Calculations on the reaction N2H4(g) → N2H3* + H* (dissociative adsorption; N2H3 goes to the Al atom and H to the N atom) at two top atoms that face each other across a trough (bare Al and bare N) on bare AlN (10-10) surface (1.23 nm² cell) with r²SCAN+rVV10 (remark: charges from the smooth valence density) yield a Bader net charge of the atoms supplied by the gas, at the transition state of -0.17 e and a total atomic charge from Bader analysis of the atoms that came from the gas, products adsorbed of -0.35 e.
Calculations on the etch step Br2(g) → Br (on 1 O) + Br (on 1 Sn) (Br2 breaking its Br-Br bond) on bare rutile SnO2(110) (1.29 nm² cell) with r²SCAN+rVV10 (remark: may be too low, as electrons may enter the slab's coarsely sampled conduction band; sensitive to the slab's thickness; charges from the smooth valence density) yield a total Bader charge Q of the gas-derived atoms in the TS structure of -0.14 e.
With r²SCAN+rVV10, we obtain for the etch step COF2(g) → COF (on 1 As) + F (on 1 In) (COF2 breaking its C-F bond) on (110) face of In₀.₅Ga₀.₅As with no preadsorbed species (1.46 nm² cell) (remark: the alloy is an ordered stand-in; charges from the smooth valence density) a q_Bader summed over the atoms from the gas (adsorbed product state) of -1.11 e.
Calculations on the etch step *LaF + HF(g) → *LaF-F + H (on 1 O) (HF splitting its H-F bond; once the site has reacted with 1 HF) on hexagonal La₂O₃(0001) with no adsorbates (1.20 nm² cell) with r²SCAN+rVV10 (remark: charges from the smooth valence density) yield a q_Bader summed over the atoms from the gas (adsorbed product state) of -0.13 e.
Calculations on the etch step ClF3(g) → ClF2 (on 1 Al and 1 O) + F (on 1 Al) (ClF3 breaking its Cl-F bond) on bare amorphous Al2O3 (1.11 nm² cell) with r²SCAN+rVV10 (remark: a lower product lies off this path; one patch of a glass that a learned potential made; charges from the smooth valence density) yield a q_Bader summed over the atoms from the gas (adsorbed product state) of -0.76 e.
With r²SCAN+rVV10, we obtain for the etch step *GaBr2 + Br2(g) → *GaBr2-Br + Br (on 1 P), where Br is shared with Ga (Br2 splitting its Br-Br bond; once the site has reacted with 2 Br2) on (110) face of GaP with no preadsorbed species (1.25 nm² cell) (remark: the molecule first splits at other atoms; the saddle covers only a later part of the step; charges from the smooth valence density) a total Bader charge Q of the gas-derived atoms in the TS structure of -0.86 e.